Relaxed structures from a DFT study of Na on In's site in InP (F-43m)

They can include metastable forms and reference structures, such as a clean host or a free molecule. Learned potentials proposed many of the starting structures, and made any amorphous part.

A periodic cell (In107NaP108, charge -2), relaxed in HSE06:
216
Lattice="0 0 17.7201 0 17.7203 0 -17.7203 0 0" pbc="T T T"
In -8.865 2.955 0.003
In -11.811 5.902 0.003
In -5.905 5.904 0.001
In -8.863 8.862 0.001
In -2.951 8.858 0.001
In -5.909 11.816 0.001
In -0.002 11.819 0.003
In -2.948 14.764 0.003
P -16.245 1.478 1.461
P -10.309 1.477 1.505
P -4.43 1.479 1.477
P -7.38 4.433 1.48
P -1.475 4.428 1.475
P -13.29 4.459 1.506
P -16.246 7.384 1.477
P -10.334 7.386 1.48
P -4.429 7.382 1.479
P -13.288 10.337 1.477
P -7.384 10.338 1.479
P -1.479 10.334 1.48
P -16.244 13.262 1.505
P -10.339 13.292 1.474
P -4.433 13.287 1.48
P -13.29 16.244 1.46
P -7.383 16.241 1.477
P -1.505 16.243 1.506
In -14.767 0 2.93
In -17.708 2.941 2.941
In -11.811 2.955 2.948
In -2.949 5.902 2.95
In -8.865 11.818 2.949
In -11.826 14.779 2.939
In -0.002 14.764 2.948
In -8.847 0.001 2.967
In -2.966 -0.001 2.967
In -5.905 2.954 2.952
In -14.766 5.92 2.967
In -8.86 5.907 2.954
In -11.813 8.862 2.951
In -5.907 8.86 2.953
In -0.001 8.858 2.952
In -14.768 11.8 2.967
In -2.953 11.814 2.953
In -5.909 14.766 2.951
P -13.291 1.476 4.426
P -7.374 1.481 4.439
P -1.477 1.479 4.431
P -16.246 4.43 4.431
P -10.334 4.433 4.433
P -4.429 4.432 4.43
P -13.285 7.392 4.439
P -7.382 7.384 4.431
P -1.478 7.382 4.43
P -16.248 10.328 4.439
P -10.335 10.338 4.429
P -4.431 10.336 4.431
P -13.288 13.29 4.43
P -7.384 13.288 4.429
P -1.479 13.287 4.433
P -16.243 16.245 4.426
P -10.337 16.241 4.43
P -4.439 16.238 4.439
In -17.717 0 5.907
In -11.817 0 5.907
In -5.906 0 5.907
In -14.767 2.949 5.908
In -8.862 2.954 5.909
In -2.951 2.954 5.906
In -11.812 5.904 5.909
In -5.906 5.905 5.907
In -0.001 5.904 5.906
In -14.767 8.86 5.907
In -8.861 8.86 5.907
In -2.952 8.86 5.907
In -11.813 11.816 5.905
In -5.907 11.814 5.907
In -0.001 11.815 5.909
In -14.767 14.77 5.907
In -8.863 14.766 5.905
In -2.951 14.766 5.909
P -16.242 1.475 7.389
P -10.336 1.479 7.383
P -4.438 1.481 7.376
P -13.287 4.43 7.383
P -7.384 4.432 7.385
P -1.479 4.432 7.382
P -16.248 7.391 7.376
P -10.334 7.382 7.384
P -4.43 7.384 7.383
P -13.285 10.328 7.375
P -7.382 10.336 7.383
P -1.478 10.337 7.385
P -16.246 13.29 7.383
P -10.334 13.287 7.381
P -4.429 13.288 7.385
P -13.291 16.244 7.388
P -7.375 16.238 7.375
P -1.477 16.241 7.383
In -8.847 -0.001 8.847
In -2.965 0 8.848
In -14.767 5.919 8.848
In -14.766 11.8 8.847
In -14.766 -0.001 8.885
In -11.825 2.941 8.874
In -5.908 2.954 8.863
In -0.001 2.955 8.867
In -8.864 5.902 8.865
In -2.953 5.906 8.861
In -11.812 8.858 8.863
In -5.906 8.86 8.861
In -0.001 8.861 8.863
In -8.86 11.813 8.86
In -2.949 11.817 8.865
In -17.708 14.778 8.874
In -11.811 14.764 8.865
In -5.905 14.766 8.863
P -7.383 1.479 10.337
P -1.503 1.475 10.31
P -10.338 4.428 10.339
P -4.432 4.432 10.335
P -16.243 4.457 10.31
P -13.287 7.384 10.337
P -7.384 7.382 10.335
P -1.479 7.385 10.335
P -16.246 10.336 10.337
P -10.334 10.334 10.334
P -4.429 10.337 10.335
P -13.29 13.261 10.308
P -7.38 13.287 10.334
P -1.475 13.292 10.339
P -10.308 16.243 10.308
P -4.43 16.241 10.337
P -13.289 1.477 10.354
P -16.244 16.242 10.354
In -5.906 0 11.817
In -17.714 0.051 11.82
In -14.818 2.947 11.82
In -8.873 2.941 11.826
In -2.947 2.955 11.812
In -11.825 5.893 11.826
In -5.908 5.904 11.813
In -0.001 5.9 11.812
In -14.767 8.859 11.817
In -8.862 8.858 11.813
In -2.951 8.861 11.813
In -17.708 11.826 11.826
In -11.811 11.819 11.811
In -5.905 11.815 11.813
In -14.715 14.771 11.818
In -8.865 14.764 11.811
In -2.94 14.778 11.826
In -11.818 17.668 11.818
P -16.291 1.524 13.242
P -13.24 16.193 13.238
P -10.353 1.477 13.289
P -4.425 1.475 13.292
P -13.289 4.413 13.29
P -7.383 4.43 13.288
P -1.504 4.457 13.291
P -16.242 7.378 13.292
P -10.336 7.384 13.288
P -4.438 7.391 13.286
P -13.291 10.341 13.291
P -7.374 10.328 13.286
P -1.477 10.336 13.288
P -16.245 13.306 13.289
P -10.309 13.262 13.29
P -4.43 13.29 13.288
P -7.388 16.245 13.291
P -1.46 16.242 13.29
In -17.714 2.947 14.715
In -11.819 14.772 14.713
In -8.884 0 14.767
In -2.929 -0.001 14.768
In -11.818 2.948 14.819
In -5.906 2.949 14.767
In -14.766 5.882 14.768
In -8.847 5.919 14.768
In -2.965 5.919 14.767
In -17.717 8.859 14.767
In -11.817 8.86 14.767
In -5.906 8.86 14.767
In -14.767 11.837 14.767
In -8.847 11.8 14.766
In -2.966 11.8 14.768
In -17.715 14.771 14.819
In -5.907 14.77 14.767
Na -14.764 17.717 14.77
P -7.388 1.475 16.243
P -1.46 1.477 16.245
P -16.244 4.413 16.245
P -4.43 4.43 16.247
P -10.308 4.458 16.244
P -13.291 7.379 16.243
P -7.375 7.392 16.249
P -1.476 7.384 16.247
P -16.243 10.341 16.242
P -10.337 10.337 16.246
P -4.439 10.328 16.249
P -13.29 13.307 16.244
P -7.383 13.29 16.246
P -1.505 13.261 16.244
P -10.354 16.243 16.244
P -4.426 16.244 16.243
P -13.24 1.529 16.294
P -16.296 16.193 16.294
In -5.907 0 17.717
In -11.819 0.053 17.714
In -14.715 2.948 17.716
In -2.94 2.941 17.709
In -17.708 5.893 17.709
In -14.767 8.86 17.717
In -11.826 11.828 17.708
In -14.82 14.773 17.714
In -8.875 14.78 17.708
In -17.715 17.668 17.716

A periodic cell (In107NaP108), relaxed in HSE06:
216
Lattice="0 0 17.7201 0 17.7203 0 -17.7203 0 0" pbc="T T T"
In -11.84 0.004 0.007
In -5.907 0.016 0.008
In -17.717 5.881 0.008
In -11.827 5.894 0.005
In -5.913 5.901 0
In -2.929 8.839 0.036
In -17.705 11.814 0.008
In -11.82 11.807 -0.001
In -8.881 14.792 0.034
In -14.827 2.893 0.056
Na -0.36 17.357 0.309
P -16.315 1.408 1.44
P -10.34 1.477 1.477
P -4.415 1.473 1.472
P -13.301 4.419 1.47
P -7.385 4.425 1.478
P -1.476 4.405 1.475
P -16.243 7.38 1.477
P -10.341 7.379 1.484
P -4.423 7.369 1.479
P -13.295 10.335 1.478
P -7.381 10.338 1.501
P -1.471 10.355 1.492
P -16.247 13.305 1.472
P -10.352 13.297 1.478
P -13.317 16.245 1.473
P -7.365 16.249 1.491
P -3.776 13.942 1.834
P -2.175 15.544 1.873
In -14.797 0.066 2.911
In -17.655 2.924 2.913
In -5.901 2.946 2.949
In -2.93 5.881 2.947
In -14.774 11.819 2.949
In -11.84 14.791 2.945
In -8.865 0.014 2.961
In -11.826 2.955 2.952
In -14.765 5.895 2.953
In -8.853 5.905 2.955
In -17.706 8.855 2.962
In -11.815 8.867 2.955
In -5.862 8.852 2.958
In -8.868 11.858 2.957
In -2.813 11.853 3.063
In -0.022 14.621 3.072
In -5.866 14.906 3.061
In -3.1 17.698 3.071
P -1.474 1.448 4.389
P -13.284 1.47 4.435
P -7.394 1.493 4.442
P -16.25 4.437 4.436
P -10.341 4.439 4.425
P -4.427 4.425 4.425
P -13.281 7.379 4.425
P -7.372 7.398 4.419
P -1.476 7.384 4.425
P -16.227 10.327 4.442
P -10.323 10.348 4.419
P -4.413 10.381 4.408
P -13.295 13.293 4.424
P -7.339 13.307 4.406
P -16.272 16.247 4.389
P -10.336 16.244 4.424
P -1.411 13.223 4.653
P -4.497 16.308 4.653
In -11.812 0.006 5.905
In -2.944 2.933 5.883
In -14.765 2.955 5.895
In -8.875 2.97 5.909
In -17.714 5.908 5.906
In -11.814 5.906 5.908
In -5.902 5.906 5.897
In -14.75 8.845 5.909
In -8.857 8.864 5.901
In -2.942 8.872 5.893
In -11.814 11.818 5.896
In -5.897 11.824 5.914
In -14.787 14.776 5.883
In -8.848 14.778 5.891
In -0.009 17.711 5.898
In -5.986 0.082 6.036
In -17.638 11.735 6.035
In -2.946 14.773 5.999
P -16.246 1.474 7.368
P -10.345 1.487 7.384
P -4.425 1.522 7.427
P -13.29 4.43 7.382
P -7.388 4.445 7.379
P -1.475 4.418 7.364
P -16.233 7.375 7.385
P -10.332 7.388 7.377
P -4.427 7.394 7.362
P -13.275 10.333 7.378
P -7.379 10.341 7.373
P -1.476 10.293 7.43
P -16.198 13.295 7.426
P -10.325 13.293 7.36
P -4.441 13.279 7.421
P -13.301 16.245 7.364
P -7.427 16.244 7.43
P -1.459 16.261 7.427
In -2.95 5.904 8.831
In -5.907 8.856 8.849
In -8.864 11.813 8.848
In -11.815 14.77 8.83
In -14.768 0.005 8.853
In -8.9 0.014 8.883
In -2.95 0.023 8.884
In -17.715 2.951 8.854
In -11.824 2.956 8.865
In -5.915 2.992 8.881
In -14.764 5.896 8.866
In -8.865 5.911 8.861
In -17.706 8.82 8.882
In -11.809 8.855 8.86
In -14.729 11.805 8.879
In -2.947 11.802 8.878
In -17.697 14.77 8.883
In -5.918 14.773 8.878
P -13.299 1.48 10.339
P -7.405 1.497 10.326
P -1.468 1.493 10.348
P -16.241 4.421 10.34
P -10.341 4.435 10.336
P -4.429 4.463 10.335
P -1.472 7.348 10.336
P -13.285 7.379 10.336
P -7.384 7.389 10.333
P -16.223 10.315 10.325
P -10.331 10.336 10.333
P -4.434 10.321 10.337
P -13.257 13.291 10.332
P -7.399 13.286 10.336
P -1.47 13.285 10.336
P -10.372 16.248 10.336
P -16.227 16.252 10.348
P -4.435 16.251 10.336
In -17.707 0.013 11.827
In -11.836 0.002 11.829
In -5.924 0.019 11.786
In -14.783 2.937 11.835
In -8.874 2.96 11.821
In -2.947 2.988 11.806
In -17.718 5.885 11.829
In -11.821 5.9 11.82
In -5.915 5.912 11.816
In -14.76 8.846 11.821
In -2.95 8.831 11.79
In -8.864 8.856 11.811
In -17.701 11.795 11.785
In -11.809 11.805 11.814
In -5.918 11.803 11.792
In -14.732 14.772 11.804
In -8.889 14.77 11.79
In -2.929 14.791 11.801
P -4.462 1.512 13.234
P -1.457 10.298 13.249
P -16.207 13.257 13.232
P -4.431 13.289 13.247
P -7.422 16.264 13.249
P -16.246 1.474 13.321
P -10.35 1.483 13.295
P -13.295 4.426 13.294
P -7.392 4.439 13.29
P -1.467 4.424 13.309
P -16.237 7.371 13.295
P -10.337 7.383 13.29
P -4.418 7.371 13.289
P -13.281 10.327 13.29
P -7.383 10.337 13.294
P -10.35 13.303 13.287
P -1.47 16.25 13.286
P -13.297 16.253 13.308
In -2.91 0.128 14.703
In -5.91 8.827 14.738
In -8.895 11.81 14.735
In -2.93 11.802 14.667
In -17.592 14.807 14.701
In -5.919 14.791 14.668
In -8.872 0.011 14.769
In -11.841 2.94 14.785
In -0.048 2.9 14.826
In -5.904 2.965 14.76
In -14.78 5.88 14.785
In -8.871 5.903 14.769
In -2.947 5.892 14.779
In -17.71 8.848 14.77
In -11.817 8.849 14.768
In -14.755 11.815 14.759
In -11.828 14.773 14.778
In -14.821 17.672 14.826
P -1.381 13.23 16.097
P -4.491 16.339 16.098
P -7.382 1.481 16.238
P -10.344 4.428 16.244
P -13.292 7.377 16.244
P -7.385 7.387 16.247
P -16.239 10.339 16.238
P -10.333 10.335 16.246
P -4.37 10.316 16.206
P -13.282 13.275 16.25
P -7.406 13.35 16.204
P -1.464 1.417 16.283
P -13.316 1.471 16.254
P -16.249 4.405 16.254
P -4.445 4.438 16.251
P -1.471 7.383 16.253
P -10.337 16.25 16.252
P -16.304 16.253 16.281
In -2.955 14.766 17.254
In -6.161 11.561 17.411
In -2.916 2.929 17.654
In -8.867 2.951 17.718
In -8.883 8.837 17.716
In -14.769 8.853 17.718
In -14.791 14.803 17.652

A periodic cell (In107NaP108, charge -1, net moment 1 μB), relaxed in HSE06:
216
Lattice="0 0 17.7201 0 17.7203 0 -17.7203 0 0" pbc="T T T"
In -11.836 -0.001 0.001
In -5.901 -0.002 0.002
In -8.865 2.95 0
In -11.814 5.907 0.004
In -5.92 5.92 0
In -0.001 5.885 0.001
In -14.77 8.856 0
In -8.865 8.856 -0.001
In -11.801 11.8 0
In -0.002 11.819 0.002
In -14.798 2.924 0.052
Na -0.121 17.597 0.124
P -16.239 1.484 1.517
P -10.344 1.476 1.476
P -4.433 1.504 1.459
P -13.283 4.439 1.476
P -7.391 4.435 1.477
P -1.479 4.417 1.479
P -16.244 7.378 1.477
P -10.335 7.385 1.479
P -4.431 7.383 1.48
P -13.286 10.33 1.477
P -7.392 10.329 1.482
P -1.475 10.332 1.475
P -16.219 13.288 1.461
P -10.338 13.29 1.479
P -4.456 13.265 1.479
P -13.305 16.242 1.478
P -7.389 16.246 1.475
P -1.736 15.983 1.737
In -14.758 0.064 2.941
In -17.656 2.965 2.943
In -5.91 2.96 2.949
In -2.943 5.896 2.943
In -14.762 11.811 2.95
In -11.825 14.778 2.943
In -5.915 14.771 2.949
In -8.867 0.004 2.953
In -3.012 0.071 3.011
In -11.818 2.959 2.956
In -14.762 5.903 2.956
In -8.863 5.908 2.956
In -17.717 8.854 2.954
In -11.813 8.859 2.956
In -5.905 8.858 2.954
In -8.863 11.816 2.953
In -2.95 11.805 2.951
In -17.654 14.705 3.015
P -7.387 1.481 4.43
P -1.46 1.504 4.434
P -10.336 4.434 4.434
P -4.43 4.433 4.43
P -13.286 7.385 4.434
P -7.383 7.385 4.432
P -1.48 7.383 4.432
P -16.24 10.333 4.431
P -10.335 10.338 4.432
P -4.432 10.337 4.432
P -13.288 13.291 4.43
P -7.383 13.29 4.431
P -10.338 16.241 4.431
P -16.219 16.26 4.433
P -13.262 1.48 4.46
P -16.239 4.46 4.46
P -1.48 13.261 4.46
P -4.456 16.241 4.456
In -11.801 0.001 5.921
In -5.927 0.01 5.927
In -14.763 2.957 5.906
In -8.863 2.957 5.909
In -2.95 2.96 5.91
In -11.815 5.906 5.911
In -5.906 5.906 5.906
In 0 5.921 5.921
In -14.764 8.858 5.909
In -8.861 8.86 5.908
In -2.954 8.857 5.906
In -17.711 11.791 5.929
In -11.815 11.815 5.906
In -5.907 11.813 5.907
In -14.762 14.771 5.909
In -8.863 14.767 5.904
In -2.95 14.77 5.915
In -0.002 17.718 5.901
P -16.244 1.477 7.382
P -10.331 1.481 7.394
P -4.431 1.481 7.387
P -13.288 4.432 7.391
P -7.384 4.433 7.385
P -1.476 4.435 7.391
P -16.239 7.389 7.394
P -10.336 7.384 7.386
P -4.432 7.385 7.384
P -13.287 10.336 7.384
P -7.384 10.337 7.383
P -1.482 10.327 7.393
P -16.24 13.29 7.387
P -10.335 13.289 7.383
P -4.432 13.289 7.383
P -13.286 16.244 7.39
P -7.392 16.239 7.391
P -1.475 16.245 7.388
In -14.77 0 8.865
In -8.865 0.001 8.865
In -2.953 0.004 8.867
In -11.818 2.952 8.867
In -5.909 2.957 8.863
In 0 2.95 8.865
In -14.768 5.902 8.868
In -8.863 5.905 8.863
In -2.956 5.908 8.863
In -11.815 8.857 8.863
In -5.908 8.859 8.861
In 0.001 8.855 8.865
In -14.764 11.811 8.863
In -8.861 11.813 8.861
In -2.954 11.815 8.863
In -17.717 14.767 8.867
In -11.813 14.764 8.862
In -5.905 14.767 8.863
P -13.294 1.477 10.342
P -7.394 1.481 10.332
P -1.476 1.476 10.343
P -16.243 4.426 10.343
P -10.34 4.431 10.34
P -4.434 4.434 10.336
P -13.289 7.38 10.34
P -7.386 7.384 10.337
P -1.479 7.385 10.336
P -16.239 10.326 10.331
P -10.336 10.335 10.336
P -4.432 10.337 10.336
P -13.286 13.286 10.335
P -7.383 13.288 10.335
P -1.48 13.289 10.337
P -16.244 16.244 10.343
P -10.335 16.241 10.335
P -4.431 16.241 10.337
In -5.92 0.001 11.801
In -0.001 -0.001 11.835
In -14.782 2.938 11.834
In -8.868 2.952 11.819
In -2.956 2.959 11.818
In -11.821 5.899 11.821
In -5.911 5.905 11.815
In -0.004 5.907 11.814
In -14.768 8.853 11.819
In -8.863 8.857 11.815
In -2.956 8.857 11.812
In -11.815 11.81 11.815
In -5.906 11.814 11.814
In 0 11.799 11.8
In -14.762 14.764 11.817
In -8.863 14.764 11.812
In -2.943 14.777 11.824
In -11.814 17.717 11.814
P -16.249 1.471 13.313
P -10.343 1.477 13.294
P -4.459 1.48 13.262
P -13.296 4.425 13.296
P -7.391 4.431 13.289
P -1.475 4.439 13.282
P -16.243 7.378 13.294
P -10.34 7.38 13.29
P -4.434 7.385 13.287
P -13.288 10.33 13.289
P -7.384 10.336 13.288
P -1.476 10.329 13.286
P -16.239 13.26 13.26
P -10.336 13.286 13.287
P -4.43 13.29 13.288
P -13.283 16.245 13.282
P -7.391 16.244 13.285
P -1.479 16.241 13.303
In -8.865 0 14.77
In -2.939 0.066 14.758
In -11.835 2.938 14.782
In -0.053 2.924 14.796
In -5.905 2.957 14.763
In -14.782 5.886 14.782
In -8.868 5.902 14.768
In -2.956 5.902 14.762
In -11.818 8.853 14.768
In -5.909 8.857 14.764
In 0 8.855 14.77
In -14.763 11.815 14.763
In -8.863 11.811 14.764
In -2.95 11.81 14.76
In -17.656 14.778 14.755
In -11.818 14.764 14.762
In -5.91 14.771 14.76
In -14.798 17.669 14.797
P -13.315 1.471 16.249
P -7.382 1.477 16.244
P -1.512 1.482 16.238
P -16.249 4.407 16.249
P -10.343 4.426 16.243
P -4.459 4.459 16.24
P -13.294 7.378 16.243
P -7.394 7.389 16.239
P -1.476 7.377 16.244
P -16.244 10.339 16.244
P -10.331 10.327 16.239
P -4.431 10.333 16.239
P -13.262 13.261 16.24
P -7.387 13.29 16.239
P -1.46 13.287 16.216
P -16.239 16.204 16.236
P -10.344 16.244 16.244
P -4.433 16.261 16.216
In -3.012 14.709 17.649
In -2.939 2.963 17.655
In -2.953 8.853 17.717
In -5.927 11.794 17.71
In -14.758 14.779 17.656
In -8.867 14.767 17.716

A periodic cell (In107NaP108, charge -2), relaxed in HSE06:
216
Lattice="0 0 17.7201 0 17.7203 0 -17.7203 0 0" pbc="T T T"
In -11.84 -0.002 0.002
In -8.862 2.948 0.002
In -11.803 5.918 0.003
In -5.921 5.917 0.001
In -0.002 5.88 0.003
In -14.773 8.858 0.002
In -8.862 8.858 0.002
In -2.952 8.858 0.002
In -11.803 11.799 0.001
In -5.922 11.798 0.003
In -0.003 11.835 0.002
In -8.863 14.768 0.002
In -5.885 17.718 0.003
Na 0.001 17.716 0.005
In -14.774 2.947 0.054
In -2.951 14.769 0.055
P -16.196 1.527 1.529
P -10.344 1.474 1.478
P -4.416 1.475 1.48
P -7.386 4.428 1.482
P -1.48 4.412 1.48
P -13.264 4.457 1.479
P -16.247 7.377 1.478
P -10.331 7.39 1.484
P -4.433 7.382 1.481
P -13.293 10.335 1.481
P -7.395 10.326 1.484
P -1.478 10.339 1.478
P -16.246 13.306 1.479
P -10.339 13.288 1.481
P -4.461 13.26 1.479
P -13.31 16.242 1.479
P -7.382 16.243 1.478
P -1.532 16.192 1.529
In -14.775 0.051 2.949
In -5.896 2.939 2.944
In -2.944 5.891 2.944
In -14.782 11.826 2.943
In -11.83 14.778 2.943
In -0.056 14.771 2.949
In -17.67 2.947 2.951
In -11.821 2.954 2.958
In -14.767 5.9 2.958
In -8.861 5.902 2.956
In -11.819 8.86 2.956
In -5.907 8.856 2.956
In -0.003 8.858 2.952
In -8.865 11.814 2.956
In -2.958 11.817 2.958
In -5.904 14.763 2.958
In -8.863 17.719 2.952
In -2.951 17.666 2.951
P -7.386 1.477 4.432
P -1.48 1.476 4.416
P -10.336 4.431 4.435
P -4.431 4.426 4.431
P -13.29 7.385 4.435
P -7.385 7.381 4.434
P -1.481 7.382 4.433
P -16.244 10.335 4.432
P -10.34 10.336 4.434
P -4.436 10.332 4.435
P -13.295 13.291 4.43
P -7.389 13.285 4.435
P -16.246 16.242 4.415
P -10.339 16.239 4.432
P -13.265 1.475 4.46
P -16.246 4.457 4.461
P -1.479 13.26 4.46
P -4.461 16.241 4.461
In -11.803 -0.001 5.922
In -0.003 -0.002 5.885
In -2.944 2.939 5.896
In -14.767 2.954 5.904
In -8.861 2.952 5.907
In -11.816 5.905 5.909
In -5.905 5.9 5.905
In -0.002 5.918 5.922
In -14.769 8.86 5.906
In -8.863 8.858 5.908
In -2.957 8.856 5.907
In -11.821 11.817 5.904
In -5.909 11.812 5.909
In -0.004 11.799 5.921
In -14.782 14.778 5.894
In -8.865 14.764 5.906
In -2.958 14.762 5.904
In -5.922 17.717 5.922
P -16.247 1.474 7.381
P -10.331 1.479 7.394
P -4.433 1.477 7.386
P -13.29 4.431 7.388
P -7.385 4.43 7.385
P -1.481 4.428 7.386
P -16.241 7.39 7.394
P -10.338 7.382 7.387
P -4.434 7.38 7.385
P -13.291 10.336 7.384
P -7.387 10.334 7.387
P -1.484 10.326 7.394
P -16.244 13.288 7.385
P -10.34 13.286 7.384
P -4.436 13.285 7.388
P -13.293 16.239 7.385
P -7.395 16.237 7.394
P -1.478 16.243 7.381
In -0.002 2.948 8.863
In -11.818 2.952 8.864
In -5.907 2.952 8.861
In -14.769 5.902 8.864
In -8.862 5.904 8.862
In -2.957 5.902 8.861
In -11.817 8.858 8.862
In -5.908 8.858 8.862
In -0.003 8.858 8.862
In -14.769 11.814 8.86
In -8.863 11.813 8.862
In -2.957 11.813 8.864
In -11.819 14.764 8.86
In -5.907 14.764 8.864
In -0.003 14.768 8.862
In -14.773 17.718 8.862
In -8.862 17.718 8.862
In -2.952 17.718 8.863
P -13.292 1.477 10.338
P -7.394 1.479 10.331
P -1.477 1.473 10.344
P -16.243 4.428 10.338
P -10.339 4.43 10.34
P -4.435 4.43 10.337
P -13.29 7.381 10.34
P -7.386 7.382 10.339
P -1.484 7.389 10.331
P -16.241 10.326 10.33
P -10.338 10.334 10.338
P -4.434 10.335 10.34
P -13.29 13.285 10.336
P -7.385 13.286 10.34
P -1.481 13.288 10.338
P -16.247 16.243 10.343
P -10.331 16.237 10.33
P -4.433 16.239 10.338
In -5.921 -0.001 11.803
In -14.781 2.939 11.829
In -8.864 2.952 11.818
In -2.957 2.953 11.822
In -11.82 5.9 11.82
In -5.908 5.904 11.816
In -0.003 5.917 11.803
In -14.769 8.856 11.818
In -8.862 8.858 11.817
In -2.957 8.859 11.818
In -11.816 11.812 11.815
In -5.905 11.816 11.82
In -0.002 11.798 11.802
In -14.767 14.763 11.82
In -8.861 14.764 11.818
In -2.944 14.777 11.829
In -11.803 17.717 11.802
In -0.002 17.718 11.84
P -16.244 1.475 13.308
P -10.338 1.477 13.292
P -4.459 1.473 13.265
P -13.294 4.426 13.294
P -7.388 4.43 13.29
P -1.478 4.455 13.265
P -16.243 7.382 13.292
P -10.339 7.38 13.29
P -4.435 7.383 13.29
P -13.29 10.332 13.289
P -7.385 10.335 13.29
P -1.481 10.334 13.292
P -16.246 13.26 13.263
P -10.336 13.285 13.289
P -4.431 13.29 13.294
P -13.264 16.241 13.263
P -7.386 16.239 13.292
P -1.48 16.24 13.309
In -2.949 0.049 14.776
In -11.829 2.939 14.781
In -0.054 2.945 14.776
In -5.903 2.953 14.767
In -14.781 5.891 14.781
In -8.864 5.902 14.768
In -2.957 5.898 14.767
In -11.818 8.856 14.768
In -5.907 8.859 14.768
In -0.002 8.858 14.772
In -14.767 11.817 14.766
In -8.861 11.814 14.768
In -2.944 11.825 14.781
In -17.67 14.769 14.773
In -11.821 14.763 14.766
In -5.896 14.777 14.781
In -14.774 17.666 14.773
In -8.862 17.718 14.772
P -13.309 1.476 16.244
P -7.381 1.473 16.247
P -1.527 1.523 16.197
P -16.244 4.412 16.245
P -10.338 4.428 16.243
P -4.459 4.455 16.247
P -13.292 7.382 16.243
P -7.394 7.389 16.241
P -1.477 7.377 16.247
P -16.247 10.339 16.246
P -10.331 10.326 16.241
P -4.432 10.334 16.243
P -13.265 13.26 16.245
P -7.386 13.288 16.243
P -1.48 13.305 16.244
P -16.196 16.192 16.193
P -10.344 16.243 16.246
P -4.416 16.24 16.245
In -2.949 2.945 17.671
In -14.775 14.771 17.669
